{"compound": "MnPdPt2O6", "space_group": "Cccm", "method": "r2SCAN+U", "volume [Å^3/atom]": 11.4}
{"compound": "ordered TaGe₀.₂₅Si₁.₇₅", "space_group": "P6₂22", "method": "r2SCAN", "volume [Å^3/atom]": 14.6}
{"compound": "BaGeTeO₆", "space_group": "P312", "method": "r2SCAN", "volume [Å^3/atom]": 14.7}
{"compound": "Rb₂NaIn₃Te₆", "space_group": "Ibam", "method": "r2SCAN+rVV10", "volume [Å^3/atom]": 34.1}